Simulation summary

BiAu3Se4 (I-42m) by DFT-LDA => mean atomic volume 26 Å^3/atom
TaMoIr2Co4 (Cmmm), +0.75% uniaxial strain along [001] by PET-OMat-S (machine-learned potential) => mean atomic volume 13 Å^3/atom
Nb3C2 (P4/mbm) by DFT (r2SCAN) => mean atomic volume 12 Å^3/atom
PdCuIn2Bi4 (P3m1) by DFT (PBEsol) => mean atomic volume 26 Å^3/atom
Y4CPb2 (I4/mmm) by DFT (PBEsol) => mean atomic volume 26 Å^3/atom
Pd8TeS (P-4) by PET-OMAD-S (machine-learned potential) => mean atomic volume 16 Å^3/atom
NiVAs (Pnma) by PET-MAD-S 1.6 (machine-learned potential) => mean atomic volume 13 Å^3/atom
CoNi2 (C2/m) by DFT (PBEsol) => mean atomic volume 10 Å^3/atom
Ag5Te2Se (C2/c), +2.4% biaxial strain in the (001) plane by DFT (PBEsol) => mean atomic volume 25 Å^3/atom
Pd8TeSe (C2) by DFT (r2SCAN) => mean atomic volume 16 Å^3/atom
Al3Te2Se2 (C2/m), -0.75% biaxial strain in the (100) plane by DFT (r2SCAN) => mean atomic volume 23 Å^3/atom
CuAuLaCa (F-43m) by DFT (PBEsol) => mean atomic volume 23 Å^3/atom
Ni3W (P63/mmc) by DFT (PBEsol) => mean atomic volume 12 Å^3/atom
Al2Ga6Se5S3 (P3m1) by HSE06+D3 => mean atomic volume 24 Å^3/atom
MoW3O12 (I4mm), at 6 GPa by DFT (PBEsol) => mean atomic volume 13 Å^3/atom
CuTi2Hf (P4/mmm) by WC => mean atomic volume 17 Å^3/atom